First-principles data

Os2B3 (P63/mmc), (10-10) surface, 5.1 Å film by DFT-PBEsol (remark: doubtful) => mean density of states in a window of roughly ±0.2 eV centred on EF 0.448 states/eV per atom